When the band of the symmetric C-H stretch of CH3 bonded to C (mixed with the symmetric C-H stretch of CH2 bonded to C and O; one mode per cell) at the reacting site after the step O-H* + SiMe3(OEt) → O-SiMe2(OEt)* + CH4 on amorphous SiO2 slab bearing 4.1 OH per square nanometer of surface (simulation cell of 1.5 nm²) is calculated with GGA-PBEsol (remark: not checked against measurements; one small patch, and a learned potential made the glass; the product may have lower forms; rough, from few k-points), the sum of the two in-plane components of the infrared intensity per cell is 4.9 km/mol. When the band of the scissor of NH2 bonded to two Hf (2 modes per cell) at the reacting site after the step N-H* + HfCl4 → N-HfCl3* + HCl on m-HfO2(001), aminated, with bridging NH2 and bridging OH densities of 3.8 and 3.8 per nm² respectively (simulation cell of 1.1 nm²) is calculated with GGA-PBEsol (remark: not checked against measurements; the product may have lower forms; rough, from few k-points), the sum of the two in-plane components of the infrared intensity per cell is 33 km/mol. When the band of the wag of SbH2 bonded to Si (one mode per cell) at the reacting site after the step SbH3(g) → SbH2* + H* (at the two atoms of one dimer (bare Si and bare Si)) on bare Si(001)-2×1 (simulation cell of 2.4 nm²) is calculated with r2SCAN+rVV10 (remark: not checked against measurements; the product may have lower forms), the infrared intensity I⊥ (per cell, field perpendicular to the surface plane) is 9.8 km/mol. We ran r2SCAN+rVV10 on the band of the twist of CH2 bonded to two C (mixed with the twist of CH2 bonded to C and Si; one mode per cell) at the reacting site after the step N-H* + Si(nPr)(OMe)3 → N-Si(nPr)(OMe)2* + MeOH on β-Si3N4(0001) with 6.0 NH2 and 6.0 NH per nm² (1.5 nm² cell) (remark: not checked against measurements; the product may have lower forms) and found that its infrared intensity I⊥ (per cell, field perpendicular to the surface plane) is 0.1 km/mol.